Task: estimate the DFT-PBEsol result for a Pb substitutional on Mg in Pt5MgP [P4/mmm] (on 1 of 4 sublattice sites).
Answer: ΔE_sub 2.20 eV